Computed values

We ran PBEsol on a neutral Au vacancy in SrAu2In (P63/mmc) (32-atom cell, from the pure elements) and found that its ΔEf is 0.78 eV.

When Ga substituting for In in MgCuInTe3 (Cm) (1 in 6) is calculated with PBEsol, the substitution energy is 0.02 eV.

We ran LDA on InN (I4/mmm) (under -2.4% of biaxial strain in the (001) plane) (remark: doubtful: the average over energy may be far from the value at the Fermi level itself, and can even change the other way) and found that its N(E) within ~0.4 eV of EF is 0.092 states/eV per atom.

We ran r²SCAN on the (001) surface of silver antimony sulfide (AgSbS₂) (P2/c) (5.4 Å slab) and found that its surface formation energy is 0.20 J m⁻².

When SnCd₃S₄ (P4/mmm) is calculated with HISS, the N(E) within ~0.4 eV of EF is 0.046 states/eV per atom.

When the (101̄0) surface of GaCo₃Sc₂ (P6₃/mmc) (4.3 Å slab) is calculated with r2SCAN+rVV10, the work function Φ is 3.47 eV.

When a Ge-on-Si substitution in Ir₂Si (Pnma) (substituted fraction x = 1/8) is calculated with r²SCAN, the unit-cell parameter a is 5.294 Å, the unit-cell parameter b is 3.995 Å, the c-axis lattice parameter is 7.686 Å, the doped-site bond distance d_avg, averaged over the 7 nearest neighbours is 2.517 Å and the change in cell volume per atom is 0.738 %.

We ran MEAM (force field) on Ni₂Co₂Fe (R3̄m) and found that its compression modulus is 197 GPa.

When the (010) surface of Ga₂Mn₂Sc₂C (C2/m) (4.9 Å slab) is calculated with PBEsol, the net spin moment is 0.50 Bohr magnetons per atom.

When Sr substituting for Y (8-fold site) in Y3TaO7 (Cmcm) (1 in 12) is calculated with r2SCAN+D3(BJ)-ATM (remark: doubtful: it includes the strain energy of another functional's geometry), the substitution energy is 4.05 eV.

When the (001) surface of Pd₅S₂ (C2/c) (8.0 Å slab) is calculated with r²SCAN, the work function Φ is 5.22 eV.

When the (010) surface of Zr2Pt2Ga (C2/c) (5.6 Å film) is calculated with PBEsol, the work function Φ is 3.82 eV.

We ran HSE06 on a Zn-on-Cd substitution (site 2 of 6) in ordered CdS₀.₈₇₅Se₀.₁₂₅ (Pmm2) (substituted fraction x = 1/16) and found that its theoretical max. energy gap near EF is 1.970 eV and its theoretical E_gap (HOMO-LUMO) is 1.970 eV.

When a Lu-on-Sc substitution (next to 2 Cu and 10 Si) in CuSc₂Si₃ (Fmmm) (substituted fraction x = 1/12) is calculated with PBEsol, the N(E) within ~0.4 eV of EF is 0.347 states/eV per atom.

When the (010) surface of NbTa₂AsP₂ (Amm2) (14.9 Å slab) is calculated with vdW-DF, the N(E) within ~0.2 eV of EF is 0.341 states/eV per atom.

When Mg3HgZn4Te8 (P3m1) is calculated with r²SCAN, the unit-cell parameter a is 4.444 Å and the c-axis lattice parameter is 29.36 Å.

When neutral antisite Cd on the Te sublattice (next to 4 Cd) in Zn₃Cd₅Se₆Te₂ (R3m) (simulation box of 48 atoms) is calculated with r²SCAN, the theoretical max. energy gap near EF is 0.321 eV and the theoretical E_gap (HOMO-LUMO) is 0.321 eV.

We ran r2SCAN+D3(BJ) on Nb substituting for Mo in TaWMo2Se8 (Imm2) (1 in 4) and found that its unit-cell parameter a is 3.361 Å, its unit-cell parameter b is 25.72 Å, its c-axis lattice parameter is 5.823 Å, its doped-site bond distance d_avg, averaged over the 6 nearest neighbours is 2.568 Å and its change in cell volume per atom is 0.716 %.

When neutral antisite Na on the Sn sublattice in SnMnNa₂Br₆ (R3) (40-atom supercell, elemental reference states) is calculated with r2SCAN+rVV10, the ΔEf is -1.48 eV.

When the (100) surface of ZnRuBaP (P4/nmm) (7.9 Å slab) is calculated with HSE06, the N(E) within ~0.2 eV of EF is 0.380 states/eV per atom.

When MgSiPAs (Cc) is calculated with SevenNet-l3i5 (machine-learned potential), the cell volume per atom is 22.6 Å³/atom.

We ran r2SCAN+D3(BJ) on Bi₂Sb₂SeTe₅ (P2/m) and found that its Sb–neighbour distance averaged over the 6 closest atoms is 3.042 Å and its Bi–neighbour distance averaged over the 6 closest atoms is 3.111 Å.

When AuCaSrAsO₆ (Cm) is calculated with MACE-MPA-0 (machine-learned potential), the cell volume per atom is 13.4 Å³/atom.

When a neutral Ta vacancy (site 1 of 2) in Ti3Ta2Nb2N7 (Cm) (42-atom cell, from the pure elements) is calculated with PET-OMAD-S (machine-learned potential), the ΔEf is 3.79 eV.